Relaxed structures from a DFT study of La on Hf's site next to Zr on Hf's site in HfO2 (P21/c)

They can include metastable forms, forms that only their symmetry keeps from distorting, and reference structures, such as a clean host or a free molecule. Many lattices were held, and may come from another functional. Learned potentials proposed many of the starting structures, and made any amorphous part.

A supercell with the defect (46 Hf, 1 La, 96 O and 1 Zr atoms, charge -1), relaxed in r2SCAN:
144
Lattice="-4.2489 10.3633 -5.2169 4.2489 10.3633 5.2169 11.0918 -5.1816 -5.2374" pbc="T T T"
La 7.777 5.313 -8.985
O 6.053 6.597 -7.851
O 6.513 3.715 -7.675
O 6.687 9.053 -7.741
O 8.471 0.866 -7.04
O 3.326 6.014 -7.013
O 8.47 11.244 -7.032
O 8.551 6.073 -6.852
Hf 5.092 10.134 -6.761
Hf 5.07 4.966 -6.739
Hf 7.288 2.351 -6.308
Hf 7.295 7.546 -6.301
Hf 2.198 7.554 -6.321
O 9.018 3.442 -6.05
O 8.992 -1.689 -6.037
O 3.901 3.449 -6.028
O 3.922 8.62 -6.048
O -1.228 8.655 -6.009
O 9.019 8.659 -6.032
O 10.765 -3.842 -5.477
O 10.847 1.272 -5.351
O 5.724 1.25 -5.337
O 0.639 6.418 -5.347
O 5.723 6.421 -5.299
O 10.877 6.452 -5.314
O 0.627 11.602 -5.333
O 5.706 11.607 -5.345
O 10.837 11.575 -5.347
O 6.224 3.922 -5.102
O 1.122 9.093 -5.122
O 6.218 9.105 -5.123
O -2.176 12.314 -4.452
O 8.038 1.718 -4.404
O 2.925 6.925 -4.409
O 8.01 6.955 -4.359
O 2.921 12.094 -4.41
O 8.006 12.073 -4.431
Hf 9.776 -2.378 -4.151
Hf 9.758 2.807 -4.154
Hf 9.707 13.13 -4.162
Hf 4.658 2.809 -4.136
Hf -0.407 7.947 -4.136
Hf 4.655 7.986 -4.139
Hf 9.76 7.991 -4.142
Zr -0.439 13.2 -4.144
Hf 4.647 13.16 -4.146
Hf 6.868 0.207 -3.698
Hf 11.984 0.227 -3.717
Hf 1.774 5.391 -3.705
Hf 6.867 5.399 -3.703
Hf 11.975 5.412 -3.71
Hf 1.754 10.564 -3.686
Hf 6.854 10.562 -3.706
Hf 11.98 10.574 -3.724
Hf 6.867 15.758 -3.717
O 3.505 4.344 -3.454
O 8.59 -0.873 -3.43
O 8.593 4.329 -3.446
O 3.508 9.52 -3.443
O 8.588 9.505 -3.43
O 3.488 14.683 -3.438
O 8.582 14.69 -3.448
O -1.36 9.483 -3.348
O 10.398 11.637 -2.755
O 5.298 1.331 -2.724
O 10.398 1.336 -2.744
O 0.196 6.505 -2.721
O 5.302 6.529 -2.717
O 10.392 6.514 -2.731
O 0.216 11.707 -2.692
O 5.306 11.697 -2.735
O 5.294 16.882 -2.738
O 5.792 -1.339 -2.507
O 5.8 3.842 -2.51
O 10.885 3.848 -2.525
O 0.681 3.866 -2.515
O 0.835 9.012 -2.46
O 5.801 9.026 -2.509
O 10.901 9.015 -2.518
O 0.699 14.236 -2.484
O 5.792 14.2 -2.513
O 7.607 0.847 -1.802
O 2.484 0.852 -1.776
O 2.515 6.05 -1.812
O 7.595 6.025 -1.784
O 12.705 6.062 -1.835
O 2.524 11.241 -1.801
O 7.609 11.223 -1.806
O 2.517 16.404 -1.8
Hf 4.216 -0.221 -1.521
Hf -0.899 4.973 -1.521
Hf 4.251 4.985 -1.538
Hf 9.327 4.966 -1.536
Hf -0.843 10.141 -1.47
Hf 9.335 10.146 -1.542
Hf 4.229 10.153 -1.533
Hf -0.901 15.328 -1.521
Hf 4.234 15.323 -1.539
Hf 1.335 2.415 -1.117
Hf 6.439 2.366 -1.096
Hf 11.515 2.374 -1.118
Hf 1.353 7.55 -1.085
Hf 6.441 7.56 -1.092
Hf 11.547 7.563 -1.098
Hf 1.335 12.746 -1.084
Hf 6.441 12.736 -1.096
Hf 1.31 17.911 -1.103
O 3.093 3.478 -0.893
O 8.166 3.434 -0.839
O 13.164 3.497 -0.831
O 3.082 8.632 -0.811
O 8.165 8.628 -0.825
O 3.061 13.822 -0.82
O 4.872 6.447 -0.106
O 9.975 6.438 -0.126
O 4.878 11.619 -0.131
O 0.103 19.318 -0.046
O 5.399 3.95 0.089
O 10.45 3.926 0.096
O 0.237 3.959 0.093
O 0.248 9.109 0.124
O 5.382 9.115 0.095
O 10.468 9.11 0.099
O 0.258 14.273 0.116
O 5.371 14.283 0.102
O 2.074 6.926 0.818
O 7.18 6.918 0.811
O 12.284 6.913 0.798
O 2.089 12.082 0.805
O 7.181 12.094 0.815
O 2.054 17.294 0.817
Hf 3.805 7.994 1.08
Hf 8.904 7.99 1.077
Hf 3.797 13.172 1.077
Hf 6.014 5.403 1.523
Hf 6.006 10.579 1.513
O 2.651 4.392 1.778
O 2.605 9.498 1.787
O 7.736 9.501 1.797
O 2.617 14.678 1.796
O 4.446 6.53 2.501
O 4.45 11.701 2.452
O 4.939 9.037 2.679
Hf 3.327 10.141 3.665
